DFT results

r²SCAN predicts that the (001) surface plane of B2 F10 H1 Pr1 [#11] (2 F (out of HF3) termination above B, F, F, HF (out of HF3) and F, from the bulk band edges) (remark: 4f levels left out) has a conduction band minimum below the vacuum level of 3.72 eV. r²SCAN with HSE06 band edges predicts that a Se(B) center in B1 Cu1 Se2 [#33] has a triple acceptor level (-2/-3) above Ev of 1.94 eV and a triple acceptor level (-2/-3) below Ec of 0.67 eV. r²SCAN+rVV10 gives C4H7LiO2 [#14] an exfoliation energy of 8.7 meV/Å², an energy cost per atom of exfoliating a layer of 7 meV/atom, an IE (monolayer) of 6.41 eV, an electron affinity (EA) of a single layer of 0.73 eV and a layer thickness d (between outermost atomic centres) of 10.89 angstrom. r²SCAN predicts that the (10-10) surface plane of Ca1 Ni5 [#191] (CaNi termination above Ni and, on the other side, Ni termination above 2 Ni) has an average surface energy of the two slab faces of 1.73 J m⁻² and a mean tensile surface stress averaged over in-plane directions of 1.3 N/m. r²SCAN gives the (N(O)–B(Si)) defect complex in Hf1 O4 Si1 [#141] a double acceptor level (-1/-2) above Ev of 2.70 eV. r²SCAN+rVV10 with HSE06 band edges gives a V(Te) center in Ag1 In1 Te4 Zn2 [#121] (in the growth that favours it most) a formation energy (charge +2, Fermi level at VBM) of 1.54 eV, a formation energy (charge +1, Fermi level at VBM) of 1.95 eV, a formation energy (charge 0, Fermi level at VBM) of 1.97 eV, a formation energy (charge -1, Fermi level at VBM) of 3.40 eV and a formation energy (charge -2, Fermi level at VBM) of 4.56 eV. HSE06 predicts that a vacancy of Zn next to interstitial H in zinc-blende ZnSe [F-43m] has an E_bind for V(Zn)^{-2} + H(i)^{+1} -> (V(Zn)–H(i))^{-1} (positive if bound) of 1.88 eV. r²SCAN with HSE06 band edges predicts that a V(O) center in O4 Sn1 Sr2 [#64] (site 8f at 0 0.16 0.05) (remark: further charges may be stable) has a transition level (+2/0) above Ev of 3.02 eV and a transition level (+2/0) below Ec of 1.58 eV. r²SCAN predicts that the (W(Hf)–C(O)) defect complex in m-HfO2 (remark: C_O–W_Hf can rearrange into a lower defect) has an E_rel (lowest found at r = 4.87 Å, q = 0, zero at the nearest pair) of 3.57 eV and an E_rel (lowest found at r = 4.98 Å, q = 0, zero at the nearest pair) of 3.62 eV. r²SCAN with HSE06 band edges gives F on S's site in K3VO3S [P21/m] a N_unpaired (q = +1) of 0.00, a N_unpaired (q = 0) of 1 and a N_unpaired (q = -1) of 0.00. r²SCAN with HSE06 band edges predicts that a Ta(Li) center in ferroelectric LiTaO3 (in the growth that favours it most) (remark: further charges may be stable) has a formation energy (EF = Eg/2) of -4.52 eV. r²SCAN predicts that a neutral Fe vacancy in Sc12Fe6Sn [Im-3] (Fe-rich) has a formation enthalpy of -0.20 eV.